First-principles data

α-cristobalite SiO₂(101) slab bearing 4.9 single silanols (≡Si-OH) per square nanometer of surface, band of the O-H stretch of OH bonded to Hf and Si (one mode per cell) at the reacting site before the step Hf-O-H* + SiMe3(NMe2) → Hf-O-SiMe3* + HNMe2 (earlier: HfCl4 binds at O-H and loses Cl as HCl, then H2O replaces the grafted group's Cl with OH, releasing HCl (three times)), cell area 1.6 nm² / rev-vdW-DF2 (remark: not checked against measurements) / infrared intensity I⊥ (per cell, field perpendicular to the surface plane) 13 km/mol